Calculated properties

## the reaction CH3CH2I* → CH3CHI* + H* on Mo(110) precovered with 1.7 PhEt per nm², 1.75 nm² cell, PhEt: ethylbenzene
rev-vdW-DF2 results
remark: this method missed its lab check on clean surfaces' barriers; the barrier may be far too high, as the path may not begin at the reactant's lowest pose; the layer rearranges into a higher form than its reference, and a lower one may exist; the search may have missed a lower arrangement of the layer; the path may rise further; any barrier to entering the layer is left out; only an estimate, as no saddle converged; further bonds break past the saddle; the top lies below the separated reactants or products
energy of the transition state relative to the gas-phase reactant: -0.77 eV

## α-cristobalite SiO2(101) with 4.9 single silanols per nm², reaction O-SiH(NMe2)2* + OH → O-SiH(NMe2)(NMeCH2)* + H2O (hydrogen abstraction by a radical; following O-H* + SiH(NMe2)3 → O-SiH(NMe2)2* + HNMe2; the grafted Si is bonded to one O of the surface), 1.63 nm² cell
HSE06-D3(BJ)//r²SCAN+rVV10 results
remark: not checked against measurements; no saddle was found; the barrier from the intact adsorbed state is unknown
overall barrier (largest rise from any state to a later one, desorption included): 0.74 eV

## (0001)-oriented hexagonal La2O3 with a hydroxylated surface carrying 10.0 OH sites per nm², surface O atom (bonded to H and 2 La, and to Ti of the adsorbate; 0.1 Å above the adsorbate-free surface's top heavy atom) beside the adsorbed product of the step O-H* + Ti(NMe2)4 → O-Ti(NMe2)3* + HNMe2, coverage 0.83 per nm²
HSE06 ΔSCF on r²SCAN+rVV10 geometries results
remark: its lab check passed, but had no case like this; one of several forms of this termination; the surface is metastable, as it has a lower form; the product may have lower forms; a little less sure, as it converged slowly
core-level O 1s binding energy (from the vacuum level of the adsorbate-free surface, calibrated to one measured line): 534.55 eV

## amorphous mixed oxide of indium, gallium and zinc in the atomic proportions 1:1:2, O atom (bonded to 1 In, 1 Ga and 1 Zn; 3.09 Å from the defect) at an O vacancy (charge 0; the missing O was bonded to 2 In and 1 Ga; nearest metals Ga at 1.5 Å, In at 1.7 Å, In at 2.2 Å, Ga at 3.3 Å and Ga at 3.5 Å)
r2SCAN results
remark: such values missed their lab check; a learned potential made the glass
quadrupole coupling C_Q of ¹⁷O: 5.06 MHz
field-gradient asymmetry η: 0.33